crystal  system  method  remark  E$_{onset}$ (O K-edge, σ = 0.25 Mb) [eV]  spectral centroid E$_c$ of the oxygen K-edge absorption in the range 528 to 548 eV [eV]  O K-edge XAS peak position (1st of 2 peaks) [eV]  O K-edge photoabsorption peak location (no. 2 of 2) [eV]
amorphous InGaZnO4 (cooled at 3 K/ps)  O atom (neighbours Ga at 1.95 Å (which has 5 O), Zn at 2.00 Å (5 O), In at 2.15 Å (5 O), In at 2.37 Å (6 O)), defect-free, quenched sample 1, 1 eV broadening, energy scale calibrated to ZnO's measured peak  r²SCAN with a full core hole  such values missed their lab check; a learned potential made the glass  531.90  538.59  534.4  539.1